Simulation summary

lead nickel vanadate (I41cd, tetragonal); r2SCAN+U; piezoelectric charge coefficient d_33 along the direction of its maximum 4.3 pC/N; maximum longitudinal piezoelectric constant e_33 0.72 C/m2; max. clamped-film piezoelectric constant e31,f 0.39 C/m2; piezoelectric d coefficient for hydrostatic loading 6.3 pC/N; algebraically smallest principal piezoelectric strain constant under a polar-axis field 2.0 pC/N; maximum shear-mode piezoelectric charge coefficient 7.8 pC/N
melilite-type CoBa2Si2O7; r2SCAN+U; piezoelectric charge coefficient d_33 along the direction of its maximum 0.282 pC/N; maximum longitudinal piezoelectric constant e_33 0.02 C/m2; max. clamped-film piezoelectric constant e31,f 0.09 C/m2; piezoelectric d coefficient for hydrostatic loading 0.0 pC/N; maximum shear-mode piezoelectric charge coefficient 1.8 pC/N
PaMn3O6 (P1, triclinic); DFT-r2SCAN; piezoelectric charge coefficient d_33 along the direction of its maximum 15.5 pC/N; maximum longitudinal piezoelectric constant e_33 1.44 C/m2; max. clamped-film piezoelectric constant e31,f 1.05 C/m2; piezoelectric d coefficient for hydrostatic loading 9.68 pC/N; maximum shear-mode piezoelectric charge coefficient 19.9 pC/N
lithium cobalt phosphate (Cc, monoclinic); r2SCAN+U; piezoelectric charge coefficient d_33 along the direction of its maximum 6.55 pC/N; maximum longitudinal piezoelectric constant e_33 0.42 C/m2; max. clamped-film piezoelectric constant e31,f 0.44 C/m2; piezoelectric d coefficient for hydrostatic loading 0.6 pC/N; maximum shear-mode piezoelectric charge coefficient 11.1 pC/N